First-principles data

Crystal & Symmetry & Functional & Result \\
\hline
TlAuO$_2$ & Cmcm, orthorhombic & DFT-r2SCAN & magnetic moment 0.00 μB/atom \\
ZrNb2B2 & P4/mbm & DFT-r2SCAN & formation energy from the elements -0.57 eV atom⁻¹ \\
GaTeCl & P1, triclinic & r2SCAN+D4 & calculated Kane energy E$_P$ of the lowest direct interband transition 0.65 eV \\
GeNH & P$\bar{4}$3m, cubic & DFT-HSE06 & calculated E$_g$^dir 2.60 eV \\